r2SCAN meta-GGA gives orthorhombic Y3IrSn in Cmcm, orthorhombic a states at the Fermi level of 0.81 per eV per atom. r2SCAN+rVV10 gives rhombohedral Cs4La3YS8 in R-3m, rhombohedral an electron density of states mass of 0.98 m_e, an effective density of conduction states at 300 K of 2.4e+19 per cm³, a distance to the next conduction band of 0.01 eV, a hole mass of 1.5 m_e, a hole density of states mass of 3.4 m_e and an effective density of valence states at 300 K of 1.6e+20 per cm³. r2SCAN+U gives monoclinic Sr2MnMoO6 a Curie Weiss temperature of -87 K. r2SCAN meta-GGA gives orthorhombic Pt3Cu2Au in Fddd, orthorhombic an interband ε2 (0.5 eV) of 103, an interband ε2 (0.75 eV) of 83, an interband ε2 (1 eV) of 66, an interband ε2 (1.25 eV) of 58, an interband ε2 (1.5 eV) of 37 and an interband ε2 (2 eV) of 21. r2SCAN+rVV10 gives BaSr2Po3 in P-3m1 a distance to the next valence band of 0.00 eV. r2SCAN meta-GGA predicts that tetragonal YPtB4 in I4/mmm, tetragonal has a mean interband ε2 from 800 to 2500 nm of 26. r2SCAN meta-GGA gives HfNi12Al3 in P4/mmm a site moments (Hf) of -0.04 μB. r2SCAN meta-GGA gives Ti4NbIn5 in P4/mmm a states at the Fermi level of 0.52 per eV per atom. r2SCAN meta-GGA predicts that tetragonal thallium dihydrogen arsenate in I-42d, tetragonal has an electron effective mass of 1.20 electron masses. r2SCAN meta-GGA gives tetragonal La2Au4ZnAl3 in P-4m2, tetragonal a mean Bader charge (La) of 1.62 e, a mean Bader charge (Au) of -2.04 e, a mean Bader charge (Zn) of 0.22 e and a mean Bader charge (Al) of 1.57 e. r2SCAN+rVV10 predicts that Hg2(H2S)(SH) in P1 has an interband ε2 (3 eV) of 4.7 and an interband ε2 (5 eV) of 4.9. r2SCAN meta-GGA predicts that orthorhombic Mg3Ir2Ga9 in Immm, orthorhombic has an interband ε2 (3 eV) of 22 and an interband ε2 (5 eV) of 8.8.